Compound & Case & Functional & Remark & Minimum Hf–N bond length [angstrom] & Distance from Hf to its farthest bonded N neighbor [angstrom] & Length of the shortest bond from hafnium to surface oxygen [angstrom] & Distance from Hf to the farthest surface O atom bonded to it [angstrom] & Vertical offset Δz from the highest non-H atom of the pre-adsorption surface [angstrom] \\
\hline
OH-terminated m-ZrO2(-111) (4.5 bridging OH nm⁻²) & Hf atom (in C6H16HfN2; bonded to 2 N, and to 4 O of the surface) of the adsorbed product of the step O-H* + O-Hf(NEtMe)3* → (O)2Hf(NEtMe)2* + HNEtMe (earlier: Hf(NEtMe)4 binds at O-H and loses NEtMe as HNEtMe), coverage 0.75 per nm² & r2SCAN+rVV10 & the product may have lower forms & 2.05 & 2.21 & 1.93 & 2.46 & 0.7 \\